Computed values

gas-phase dissociative ionization e⁻ + Co(OMe) → Co⁺ + OCH3 + 2 e⁻ by ωB97M-V//ωB97X-D3(BJ) (remark: not checked against measurements; a ground state's spin is unsure; spin-contaminated) => thermochemical reaction threshold ΔE(0 K) 10.34 eV
Cl⁻ formation from gaseous MoFCl4 by electron-induced ion-pair dissociation, leaving MoFCl3⁺ by r²SCAN-D4//ωB97X-D3(BJ) (remark: not checked against measurements) => thermochemical reaction threshold ΔE(0 K) 7.54 eV
gas-phase dissociative ionization e⁻ + InH(NMe2) → InH + NMe2⁺ + 2 e⁻ by B2GP-PLYP-D3(BJ)//ωB97X-D3(BJ) (remark: not checked against measurements; a ground state's spin is unsure; the ion is taken intact, though it has a lower isomer) => thermochemical reaction threshold ΔE(0 K) 9.93 eV
dissociative electron ionisation of an isolated Ge(O)H2 molecule giving neutral GeH2, O⁺ and 2 outgoing electrons by B2GP-PLYP-D3(BJ)//ωB97X-D3(BJ) (remark: not checked against measurements) => thermochemical reaction threshold ΔE(0 K) 18.27 eV